{"compound": "SrNi3ZnAl", "space_group": "P2/m", "method": "HSE06 hybrid DFT", "computed band gap [eV]": 0.0}
{"compound": "MgCd2S2Te", "space_group": "P3m1", "system": "at 3 GPa", "method": "DFT (PBEsol)", "computed band gap [eV]": 0.1}